- GeNi5Pt3Si3 (Pm), neutral Si-site vacancy (next to 6 Ni and 3 Pt), pure-element reservoirs, 24-atom supercell: hybrid DFT (HSE06) (remark: doubtful: it includes the strain energy of another functional's geometry) formation energy 3.1 eV
- Sr4Ti4O11 (strontium titanium oxide) (Pmm2), neutral Sr-site vacancy (site 1 of 4), pure-element reservoirs, 38-atom supercell: optB88-vdW (remark: doubtful: it includes the strain energy of another functional's geometry) formation energy 3.9 eV